| formula | symmetry | case | theory | remark | thermopower at 900 K for a doping level of 1e+18 cm⁻³ [uV/K] | thermopower at 900 K for a doping level of 1e+19 cm⁻³ [uV/K] | thermopower at 900 K for a doping level of 1e+20 cm⁻³ [uV/K] | thermopower at 900 K for a doping level of 1e+21 cm⁻³ [uV/K] |
|---|---|---|---|---|---|---|---|---|
| MgHg2Cd2Se5 | I-4m2 | holes | r2SCAN with spin–orbit coupling | The undoped crystal's own electrons and holes change the coefficient by 10 μV/K or more up to 10¹⁸ per cm³ at 600 K and up to 10¹⁹ at 900 K, and the second set's often at heavier doping and lower temperature too. Those values, of which some even have their sign reversed, hang on the gap, and on giving electrons and holes the same relaxation time. r2SCAN usually makes a gap too narrow. HSE06 gives these bands a gap of 0.86 eV | -168 | 326 | 285 | 118 |
| CsTbS2 | R-3m | holes | HSE06 | - | 753 | 555 | 360 | 186 |
| BeZnSn2As4 | I-42m | holes | HSE06 with spin–orbit coupling | - | 430 | 400 | 230 | 102 |
| NaPrTiO4 | P4/nmm | electrons | HSE06 | - | -656 | -458 | -260 | -77 |
| RbSb4F13 | I4/m | holes | r2SCAN with spin–orbit coupling | The holes are so heavy that they may hop rather than move in bands, which the calculation assumes | 846 | 648 | 450 | 252 |
| TlIO4 | I41/a | electrons | HSE06 with spin–orbit coupling | - | -711 | -513 | -316 | -131 |
| lanthanum zirconate | Cmc2_1 | conduction electrons | r2SCAN with spin–orbit coupling | - | -686 | -487 | -289 | -96 |
| Na2ZnGe2S6 | Cc | conduction electrons | r2SCAN with spin–orbit coupling | - | -656 | -458 | -260 | -75 |
| Zn2GeS4 | I-42m | conduction electrons | r2SCAN with spin–orbit coupling | - | -705 | -507 | -316 | -148 |
| In2TeS4 | I4/m | holes | HSE06 with spin–orbit coupling | - | 816 | 617 | 418 | 217 |
| lithium ethanethiolate | P2_1/c | conduction electrons | HSE06 with spin–orbit coupling | - | -630 | -432 | -240 | -82 |
| cubic double perovskite Ba2CaMoO6 | - | conduction electrons | HSE06 with spin–orbit coupling | - | -738 | -540 | -343 | -158 |